First-principles data

Sn2ZnBeAs4 (space group I-42m) by DFT (LDA) (remark: doubtful: the gap is so narrow that the bands may be crossed or inverted) → calculated lowest direct band-gap energy E_dir 0.139 eV